Computed values

B4P2AsSb in #25
functional: PET-MAD-S 1.6 (machine-learned potential)
Debye temperature from elastic constants: 709.6 K

KSbTe2 in C2/c
functional: PBEsol
Debye temperature from elastic constants: 108.6 K

ScAgS2 in P-3m1
functional: LDA
Debye temperature from elastic constants: 304.7 K

SnCaAs2O8 in #12
functional: PBEsol
Debye temperature from elastic constants: 409.6 K

Ga2ZrMg in #123
functional: LDA
Debye temperature from elastic constants: 423.6 K

MgP4O8 in #2
functional: PBEsol
Debye temperature from elastic constants: 431.8 K

ZrNiB4 in Cmmm
functional: PBEsol
Debye temperature from elastic constants: 836.7 K

ZnNiTe in #216
functional: PBEsol
Debye temperature from elastic constants: 267.1 K